Computed values

At the HSE06 hybrid DFT level, an oxygen–aluminum divacancy in θ-Al₂O₃ (C2/m) (charge 0, spin 1/2, on the Al site with 4 O at a mean 1.77 Å and the O site with 3 Al at a mean 1.83 Å, about Cs symmetry, nucleus: Al with 6 O at 1.88 to 1.96 Å, part of the defect, 3.6 Å from the atom with the most spin) (remark: the isotropic part lacks core polarization) shows an isotropic ²⁷Al hyperfine coupling a of -0.56 MHz and an axial ²⁷Al hyperfine coupling b (A∥ = a + 2b) of 0.42 MHz.